DFT results

Compound	Case	Theory	Remark	Mean length of the stretching bonds [Å]
low-cristobalite SiO2(101) (single-silanol coverage: 4.9 nm⁻²)	band of the B-O stretch of O bonded to B and Hf (mixed with the B-O stretch of OH bonded to B and Hf; B-O stretch of O bonded to B and Si; one mode per cell) at the reacting site after the step B-O-H* + HfCl4 → B-O-HfCl3* + HCl (earlier: BCl3 binds at O-H and loses Cl as HCl, then H2O replaces the grafted group's Cl with OH, releasing HCl (twice)), computational cell 1.6 nm² in area	rev-vdW-DF2	the product may have lower forms	1.354